DFT results

Task: estimate the GGA-PBEsol result for Fe13Co2Ir [P4/mmm].
Answer: C13 168.0 GPa, C33 304.7 GPa, C44 139.4 GPa, highest Γ-point phonon frequency of the simulation cell 331.1 cm-1, max. atomic spin moment ms 2.518 μB and mixing enthalpy with respect to P4/mmm Fe13Ir3 and P4/mmm Fe13Co3 -1.384 meV per atom

Task: estimate the r²SCAN result for the ScZr2Au6(100) surface [C2/m] (thickness t = 6.5 Å).
Answer: WF 3.66 eV

Q: What does LDA give for SbAsS3 [Pnma]?
A: The calculated largest spacing between adjacent energy levels near the Fermi level is 1.195 eV and the calculated electronic gap between occupied and empty levels is 1.195 eV.
Measurements on SbAsS3 (amorphous) find an optical gap of 1.93 eV (film, 298 K, indirect allowed Tauc fit, as-prepared, optical transmission).

Task: estimate the PET-OMat-S (machine-learned potential) result for neutral Co on the Fe site in FeCo2 [P4/mmm] (24-atom supercell, Fe-rich conditions).
Answer: formation enthalpy 0.34 eV